Computed values

Formula	Space group	System	Method	Remark	Result
HgCd2Te2S	Imm2	-	r2SCAN+rVV10	-	magnetic moment 0.00 μB/atom
Ge3 Ta4 V1	I4/mcm	(211) surface plane	r²SCAN	-	surface energy 2.13 J/m2
orthorhombic tin monoselenide	Pnma	-	r2SCAN+rVV10	without LO-TO splitting	highest zone-center phonon 193 cm-1
Al1 Ge2 La2	C2/c	(11-1) surface plane	r2SCAN+rVV10	-	work function 3.08 eV
Mg1 Pt6 Zr1	P4/mmm	(112) surface plane	r²SCAN	-	surface energy 1.92 J/m2
Zr2Zn3Al	R-3m	-	r2SCAN+rVV10	-	volume 16.6 Å³/atom
Be1 Hg3 Mg8 S12	P1	-	r2SCANh	-	theoretical band gap 3.02 eV
Ru2Si	Pnma	(013) surface	r²SCAN	-	work function 4.82 eV